orthorhombic AlCuRu (space group Fmmm, No. 69) by PBEsol -> a 4.634 Å, b-axis length 7.652 Å, cell length c 8.962 Å, mass density 8.009 g/cc, nearest-neighbor distance averaged over all atoms 2.364 Å, shortest Ru nearest-neighbour distance 2.339 Å